Task: estimate the r²SCAN+rVV10 result for the reaction Ru(acac)2(CO)2 → C12H13O6Ru* + H* (by C-H scission, with the H going to the surface's N; Ru(acac)2(CO)2 = bis(acetylacetonato)dicarbonylruthenium) on pristine TiN(100) (1.78 nm² surface unit cell).
Answer: Bader charge of the reacting Ti atom at the transition state 1.98 e, Bader charge of the reacting N atom at the transition state -1.71 e, Bader charge of the reacting C atom at the transition state -0.31 e and Bader charge of the reacting H atom at the transition state 0.31 e